First-principles data

Crystal	Space group	System	Method	Remark	Result
gas-phase reaction Cu(OH) → Cu + OH	-	-	a collision-limit estimate on ωB97M(2)//PBE0-D3(BJ)	not checked against measurements	log₁₀ of the upper-bound high-pressure-limit rate coefficient in s⁻¹ at 200 °C -19.6; log₁₀ of the upper-bound high-pressure-limit rate coefficient in s⁻¹ at 300 °C -13.5; log₁₀ of the upper-bound high-pressure-limit rate coefficient in s⁻¹ at 400 °C -9.2
loss of one Cl atom from adsorbed MoCl2 to the Mo(110) surface, leaving MoCl* and Cl*, at a carbon precoverage of 5.3 atoms per nm²	-	1.12 nm² cell	harmonic transition-state theory on r²SCAN+rVV10//rev-vdW-DF2	the same calculation in rev-vdW-DF2 missed its lab check on clean surfaces' barriers; the surface itself rearranges; the layer rearranges into a higher form than its reference, and a lower one may exist; the layer has a lower arrangement that the search missed	lg(k_rev/s⁻¹) at 300 °C, site-normalised, unit coverages 5.5
slab model of the monoclinic HfO2 (001) surface (P21/c, free-standing, 6 cation layers)	-	with 2 HF taken up on each face per 26 Å² cell	HSE06 on r²SCAN+rVV10 geometries	this method missed its lab check; sensitive to the arrangement of H; the k-mesh can miss a band edge	ionisation energy from the bulk band edge (face with the higher vacuum level) 8.72 eV; IP (bulk VBM, lower-vacuum-level side) 8.12 eV
near-interfacial oxygen vacancy in the Al2O3/Al0.25Ga0.75N(0001) system	-	1.7 Å into the amorphous Al2O3 from interface 2, the N face, (000-1), of Al0.25Ga0.75N against Al2O3, at a site bonded to 3 Al	DFT-HSE06	one site in one model; the defect moves or rebonds away from this site	net spin magnetic moment in charge state 0 0.00 μB; minimum Al–Al distance across the vacancy (q = 0) 3.37 Å
bare β-Si3N4 (0001) surface	-	surface Si atom (bonded to 3 N, and to Cl of the adsorbate; 0.3 Å below the adsorbate-free surface's top heavy atom; one of 3 alike) beside the adsorbed product of the step HfCl4 → HfCl3* + Cl*, coverage 0.67 per nm²	PBEsol ΔSCF on r²SCAN+rVV10 geometries	its lab check passed, but had no case like this; the surface is metastable, as it has a lower form; the product may have lower forms	Si 2p3/2 binding energy (referenced to the vacuum level of the adsorbate-free surface, calibrated to one measured line) 107.92 eV; ΔEB(Si 2p3/2) relative to the substrate line 1.20 eV
an In vacancy with added H near the interface of amorphous Al2O3 on amorphous In3GaZn2O8	-	2.3 Å into the amorphous In3GaZn2O8 from interface 1	HISS	one site in one model; a metastable level in HSE06; the defect moves or rebonds away from this site; includes a wider rearrangement of the stack; the same calculation in HSE06 missed its lab check	thermodynamic charge-state transition energy (-1/-2) measured from the valence band top of amorphous In3GaZn2O8 1.28 eV
the Nb adatom on Al-terminated D022 Al3Nb(110)	-	ideal cut, lowest-energy termination	RPBE + transition-state theory with r²SCAN vibrations	the same calculation in r2SCAN missed its lab check on pure metals' adatoms; its lowest form is Nb on Al's site plus Al adatom; uses lower magnetic states in which it wasn't relaxed	log10 of the single-defect diffusivity transverse to [-110] in cm² s⁻¹ at 300 °C -14.6; log10 of the surface-layer thickness–diffusivity product for mass transport (δD, cm^3 s^-1), 100 °C, across [-110], at exact stoichiometry -53.8; log10 of the surface-layer thickness–diffusivity product for mass transport (δD, cm^3 s^-1), 300 °C, across [-110], at exact stoichiometry -38.0; log10 of the surface-layer thickness–diffusivity product for mass transport (δD, cm^3 s^-1), 400 °C, across [-110], at exact stoichiometry -33.6
gaseous GaMe2(NH3)	-	name: amminedimethylgallium	ωB97M-V//ωB97X-D3(BJ)	-	rms radius of the added electron's orbital after fragmentation of the anion 2.2 Å
W (bcc)/NiAl (CsCl prototype) junction with both layers (110)-oriented	-	listed from the bottom up, matched at 6:4 surface cells, strained by up to 2.2%, each crystal's close-packed rows turned from the last one's by 16°	RPBE	the same calculation in r2SCAN missed its lab check; an idealized interface	work of adhesion between the lower W and the upper NiAl 3.40 J/m^2
RhCl(CO)2* + H* → Rh(CO)2* + HCl* on Rh(211)	-	-	harmonic transition-state theory on rev-vdW-DF2	this method missed its lab check on barriers; probably too high; no saddle, and the path may rise further; a reactant or product has no intact minimum	log10 of the site-normalized forward rate constant in s⁻¹ at unit coverages, 200 °C -6.7; log10 of the site-normalized forward rate constant in s⁻¹ at unit coverages, 300 °C -3.0; log10 of the site-normalized forward rate constant in s⁻¹ at unit coverages, 400 °C -0.4
one tungsten atom incorporated on the rhodium sublattice of RhAl at 2.3 Å below the Al/Rh-terminated (110) face	-	-	RPBE on rescaled rev-vdW-DF2 geometries	the same calculation in rev-vdW-DF2 missed its lab check on pure metals	E_f(W_Rh) with respect to solid W and Rh 3.57 eV; impurity segregation energy, E(this site) − E(same site type 4.3 Å deep) 0.18 eV
bulk solid ScF3	Pm-3m	etch reaction ScF3(s) + HNMe2(g) → ScF2(NMe2)(g) + HF(g)	ωB97M-V//r²SCAN+rVV10	only r2SCAN+rVV10 has a lab check's verdict	overall energy of reaction per atom etched 5.03 eV
fourth transition state in the aqueous cleavage of the Si-O bond of SiF3-OSiH3 (a cluster model of SiO2) by F⁻ with NH4⁺	-	3 further explicit waters, etchant at 1 mol/L, its parts already together, associative path; at this point: Si-O breaks	B3LYP-D4/C-PCM	-	Si–O distance to the leaving group 2.778 Å; imaginary frequency magnitude 65 1/cm
H/Ge(111) at a coverage of one H on every top-layer Ge atom	-	etch step (*Ge)3GeH + HCl(g) → (*Ge)3GeCl + H2(g) (HCl replacing H), 1.25 nm² cell	HSE06-D3(BJ)//r²SCAN+rVV10	its k-points omit Γ, so the gap may be too wide	computed E_gap (thin slab, incl. surface states, before reaction) 1.82 eV; E_HOMO − E_vac of the slab before reaction -4.88 eV; lowest unoccupied level of the slab relative to the vacuum level before reaction -3.06 eV; computed E_gap (thin slab, incl. surface states, TS) 1.65 eV; computed electronic band gap of the thin slab model at the end of the step, including surface states, with any evolved gas removed 1.82 eV; highest occupied energy level of the slab relative to vacuum after the reaction step and removal of any gaseous product -5.18 eV
gaseous GeH2	-	name: germylene	binary-encounter-Bethe (BEB) theory on Hartree-Fock orbitals with an ωB97M-V threshold	not checked against measurements	electron impact energy at maximum σ_ion 51 eV
bare Co(0001) surface	-	reaction Mo(MeCp)(CO)2(NO) → C8H6MoNO3* + H* (by C-H scission; Mo(MeCp)(CO)2(NO) = dicarbonyl(methylcyclopentadienyl)(nitrosyl)molybdenum), 0.84 nm² cell	optB88-vdW//r²SCAN+rVV10	r2SCAN+rVV10 missed its lab check on barriers; other bonds change too	transition-state energy relative to the adsorbed state 1.24 eV; ETS − E(separated reactants) -1.72 eV
MoSi2	No. 139	cleavage on the (112) plane, C11b structure, cut between atomic planes 0.67 Å apart, with Si outermost on both sides	DFT-r2SCAN	not checked against measurements	ideal work of separation to form two surfaces relaxed with (1×1) periodicity 5.08 J/m^2; unrelaxed cleavage energy (total for both faces) 5.64 J/m^2; ideal cleavage strength (rigid separation) 42.6 GPa; opening displacement at peak traction 0.67 Å; unrelaxed cleavage energy per broken bond 0.72 eV
gaseous RuF3Cl	-	name: chlorotrifluororuthenium	r²SCAN-D4//ωB97X-D3(BJ)	not checked against measurements	E(neutral) − E(anion) at the anion's equilibrium geometry 4.18 eV
a free-standing (110) film of 6 cation layers cut from tetragonal (P42/nmc) ZrO2	-	indexed on a 3.6 × 3.6 × 5.2 Å cell, with 1 × (O added as a peroxide) on each face per 26 Å² cell	HSE06 on r²SCAN+rVV10 geometries	not checked against measurements; it may have no barrier to the lower form; only metastable; the k-mesh can miss a band edge	E_vac − E_VBM averaged over both surfaces 8.16 eV; electron affinity averaged over both surfaces 3.15 eV; computed energy gap (counting any surface states) 5.00 eV
amorphous In-Ga-O with In:Ga = 1:1	-	In atom (bonded to 6 O; 3.42 Å from the defect) at an O vacancy holding one H (charge +1; as H on metal; the missing O was bonded to 3 In; nearest metals In at 2.0 Å, In at 2.1 Å, In at 2.5 Å, Ga at 3.2 Å and In at 3.5 Å)	DFT-r2SCAN	not checked against measurements; a learned potential made the glass; without the cell's charged background, about 0.2 eV higher per unit of positive charge; with the core hole its sign may differ	initial-state In 1s binding energy relative to the average for indium in the defect-free film -0.19 eV; ΔEB(In 1s, initial state) with respect to the same site in the defect-free cell 0.17 eV
gaseous AlMe(tBu)	-	name: (tert-butyl)(methyl)aluminium	ωB97X-D3(BJ)	-	minimum center–ligand bond length r(Al–C) 1.973 Å; longest Al–C distance from the central atom to a ligand 2.007 Å; C–Al–C angle 116 degrees
wz-Al0.67Sc0.33N with a cation-site Gd concentration of 8.33%	-	stress-free, one quasi-random Al28Sc16Gd4N48 cell, uniform polarization reversal through the layered hexagonal structure	r²SCAN+rVV10	not checked against measurements	ferroelectric switching energy barrier 106.2 meV per formula unit; ΔE between final and initial polarization states, E_final − E_initial, with dopants kept on their original sites 5.1 meV per formula unit
gaseous Mo(CO)3(NH3)⁺	-	doublet, cation of: amminetricarbonylmolybdenum	ωB97X-D3(BJ)	-	Hirshfeld charge q(Mo) 0.60 e; algebraically smallest Hirshfeld charge of an individual carbon monoxide ligand -0.01 e; most positive carbonyl ligand charge (Hirshfeld) 0.08 e; sum of Hirshfeld atomic charges over the NH3 ligand 0.34 e; Hirshfeld spin density on Mo 0.75; lowest integrated Hirshfeld spin density on a single carbonyl ligand 0.06
Hf	No. 194	slip by 1/3[2-1-10] on (0001)	LDA on r²SCAN geometries	not checked against measurements; the true top may lie between two points	unstable stacking energy, atoms relaxed laterally as well as along the fault normal 428 mJ/m²
silicon-doped P6₃mc ZnO with 2.08% substitution on the zinc sublattice (8.8×10²⁰ dopant atoms/cm³)	-	periodic array of neutral dopants, at the undoped r2SCAN lattice, no spin-orbit coupling	DFT-r2SCAN	not checked against measurements	M_rms·V_cell for dopant scattering of electrons (q = 0.60 Å⁻¹, states 1.05 eV from Ec) 23 eV Å³
gas-phase ReCl4 fragmenting into ReCl3 and atomic chlorine	-	-	ωB97M-V//ωB97X-D3(BJ)	not checked against measurements	BDE at 0 K 3.20 eV
free-standing Hf0.5Zr0.5O2 slab (parent phase: polar orthorhombic Pca21, orientation: (110), cation layers: 8)	-	polar axis c, Hf and Zr in alternate planes, at +1.5% biaxial strain, bare	r²SCAN+rVV10	not checked against measurements	cation-plane spacing d(1–2), numbered from the outermost plane, mean of top and bottom 1.250 Å; cation-plane spacing d(2–3), numbered from the outermost plane, mean of top and bottom 2.236 Å; cation-plane spacing d(3–4), numbered from the outermost plane, mean of top and bottom 1.445 Å; cation-plane spacing d(4–5), numbered from the outermost plane, mean of top and bottom 2.137 Å
amorphous TiO2 surface with an OH density of 4.1 nm⁻²	-	reaction [C4H9S]* + MoO2Cl2 → Cl* + [C4H9S]MoO2Cl at a full inhibitor layer of butanethiol (bound by BuSH + OH* → C4H9S* + H2O; 2.7 per nm²), 1.46 nm² cell	rev-vdW-DF2//r²SCAN+rVV10	not checked against measurements; one patch of a glass that a learned potential made	E(separated products) − E(separated reactants) 0.05 eV
fluorine substituting for oxygen in amorphous indium zinc oxide with In:Zn = 5:1	-	Fermi level at the conduction band minimum, against ½F2 and ½O2	DFT-r2SCAN	a learned potential made the glass; not checked against measurements; some sites trap no further electrons; some of its traps are shallow in r2SCAN, and may ionise in a larger cell	SD of E_form over sites (charge state -1) 0.71 eV
isolated neutral N–Zr atom pair	-	lowest electronic state found, spin-unrestricted	scalar-relativistic r²SCAN	-	Nα − Nβ at R = 0.15 Å 1; Nα − Nβ at R = 0.2 Å 1; Nα − Nβ at R = 0.25 Å 3; Nα − Nβ at R = 0.3 Å 3; Nα − Nβ at R = 0.35 Å 3; Nα − Nβ at R = 0.4 Å 3
the gas-phase reaction AlH2(dmap) → AlH(CH3N(CH2)CH2CH(CH3)O) + H2	-	dmap: 1-dimethylamino-2-propoxide	CCSD(T)//PBE0-D3(BJ)	the same calculation in ωB97M-V missed its lab check on main-group barriers	enthalpy of activation at 298 K for a single step 231.9 kJ mol⁻¹
second intermediate in the aqueous cleavage of the Si-O bond of Si(OH)3-OGe(OH)3 (a cluster model of SiGe's oxide) by HF2⁻	-	3 further explicit waters, etchant at 1 mol/L, associative path; at this point: adduct	ωB97M-V/SMD//B3LYP-D4	-	Si-O Wiberg bond order (bond to the leaving group) 0.32; IAO charge on the central Si atom 1.93 e; charge of the departing O atom in the intrinsic atomic orbital basis -0.82 e; bond order (Wiberg) of the new Si–F linkage 0.53